First-principles data

DFT-PBEsol predicts that the (010) surface of CoCuSi₂ (Pmc2₁) (slab thickness = 16.9 Å) has a mean nearest-neighbour (NN) spacing of 2.288 Å, a film thickness t from the outermost nuclear positions of 15.67 Å and a shortest nearest-neighbor distance of 2.239 Å. DFT-PBEsol gives K₂Y₂SO₃ (Pm) a density of 3.804 g/cc, a mean nearest-neighbour (NN) spacing of 2.455 Å, a unit-cell edge length a of 6.148 Å, a cell length b of 3.568 Å, a c of 7.063 Å and a lattice angle β of the conventional cell of 108.8 deg.